CsInNbTe4Tl (I222)
functional: PBEsol+DMFT
largest lasting moment of a d shell in the paramagnet: 0.047 μB
largest instantaneous moment of a d shell: 1.732 μB

CdI6Pb2 (C2/m)
functional: rVV10
bulk modulus: 17 GPa

Tl2MgSiS4 (I-42m)
functional: AM05
mean electron effective mass: 0.29 electron masses

cubic Ba2BiO6Ta (Fm-3m)
functional: r²SCAN
density: 7.928 g/cm³
mean distance to the nearest neighbour: 2.231 Å
lattice constant a: 8.605 Å
mean distance from the Bi site to its 6 nearest neighbours: 2.317 Å

SnSi2 (P3m1), +1.2% biaxial strain in the (0001) plane
functional: PBEsol+SOC
theoretical band gap: 0.0 eV

Ti3C (R-3c)
functional: HSE06
remark: without LO-TO splitting
highest zone-center phonon frequency: 637 cm⁻¹

Br6LaRbTl2 (R3)
functional: r²SCAN
static dielectric constant: 8

As2Mg (I4122)
functional: PBEsol
lowest optical phonon at the zone centre (negative if imaginary): 73.39 cm⁻¹

As4Ga5P (Imm2)
functional: PBEsol
longitudinal speed of sound in a polycrystal: 5.092 km/s
transverse speed of sound in a polycrystal: 2.973 km/s
elastic Debye temperature: 349.8 K

MgNSc2 (R-3m)
functional: PBEsol
formation energy: -1.1 eV per atom

As2BaGeO8 (C2/m), +1% biaxial strain in the (001) plane
functional: HSE06+BSE
binding energy of the lowest direct exciton: 0.765 eV
energy of the lowest bright exciton: 4.402 eV
refractive index at 589 nm with excitons: 1.847

Al3As4In3Sb2 (P3m1), at 4 GPa
functional: r2SCAN+D4
volume: 26 Å³ per atom